Calculated properties

Compound	Space group	System	Theory	Total spin moment per cell [μB]	max. atomic spin moment ms [μB]
CsAg2Br3	Cmcm, #63	S atom occupying a Br lattice site (S_{Br}) (4-fold site), 1 in 12	LDA	0.988	0.386
Ca3PBr3	Pm-3m	Cu substituting for Ca, 16.7% Cu	PBEsol+D3(BJ)	0.964	0.296